First-principles data

Calculations on orthorhombic PbZrO3(001) on a tetragonal AlGaAs2(100) [zincblende (110)] substrate with r2SCAN+rVV10 yield a work of separation of 1.25 J/m², a shortest distance across of 1.78 Å and an interface dipole of -2.16 eV.
With r2SCAN+rVV10, we obtain for Fm-3m Au(100) on P4/mmm TiAlN2(001) [rock salt (100)], fit 2 a work of separation of 2.28 J/m², a shortest distance across of 2.68 Å and a contact potential of 3.53 eV.
With r2SCAN+rVV10, we obtain for tetragonal SnO(001) on a rhombohedral KErTe2(0001) substrate a work of separation of 0.211 J/m², a shortest distance across of 3.67 Å and an interface dipole of 1.83 eV.
With r2SCAN+rVV10, we obtain for tetragonal SrNb4O6(001) on a hexagonal BaAgP(10-10) substrate (remark: this method failed a lab check: work of separation) a work of separation of 0.700 J/m².
Calculations on P63/mcm Ta5N6(10-10) on P4/nmm Ba2OTe(001) with r2SCAN+rVV10 (remark: this method failed a lab check: work of separation) yield a work of separation of 1.11 J/m².
Calculations on wurtzite-derived Mg2PN3(100) on an orthorhombic LaGaO3(110) substrate with r2SCAN+rVV10 yield a work of separation of 1.72 J/m², a shortest distance across of 1.95 Å and an interface dipole of 0.130 eV.
Calculations on I4/mcm Hf2Ge(211) on Fm-3m Au(100), fit 2 with r2SCAN+rVV10 yield a work of separation of 3.27 J/m², a shortest distance across of 2.54 Å and a contact potential of -0.895 eV.
Calculations on cubic TiN(100) on a half-Heusler VFeSb(100) substrate with r2SCAN+rVV10 (remark: this method failed a lab check: work of separation) yield a work of separation of 2.56 J/m².
With r2SCAN+rVV10, we obtain for R3m InGaZnO4(11-20) on R-3c Al2O3(01-12) a work of separation of 1.52 J/m², a shortest distance across of 1.79 Å and an interface dipole of -0.303 eV.
With r2SCAN+rVV10, we obtain for Bi(0001) on LaPO4(001) (monazite structure) (remark: this method failed a lab check: a work of adhesion's change between two substrates) a work of separation of 0.300 J/m², a work of adhesion (at most twice the metal's surface energy) of 0.304 J/m² and a contact angle of 91.3 degrees.
With r2SCAN+rVV10, we obtain for Cmcm InI(001) on F-43m GaAs(110) a work of separation of 0.520 J/m², a shortest distance across of 2.75 Å and an interface dipole of -0.668 eV.
With r2SCAN+rVV10, we obtain for tetragonal CuAl2(211) on a fcc Au(111) substrate a work of separation of 2.61 J/m², a shortest distance across of 2.47 Å and a contact potential of -1.02 eV.
With r2SCAN+rVV10, we obtain for orthorhombic NiSi(001) on a rhombohedral Ga2O3(01-12) substrate (remark: this method failed a lab check: work of separation) a work of separation of 1.95 J/m².
Calculations on body-centered tetragonal In(001) on an orthorhombic MoP2(010) substrate with r2SCAN+rVV10 yield a work of separation of 1.30 J/m², a shortest distance across of 2.76 Å and a contact potential of -1.01 eV.
With r2SCAN+rVV10, we obtain for TiO2(112) (I41/amd) on an orthorhombic La3TaO7(100) substrate a work of separation of 0.462 J/m², a shortest distance across of 2.70 Å and an interface dipole of 2.05 eV.
With r2SCAN+rVV10, we obtain for cubic CaS(100) on a rhombohedral RbLuO2(0001) substrate a work of separation of 0.176 J/m², a shortest distance across of 3.78 Å and an interface dipole of 0.579 eV.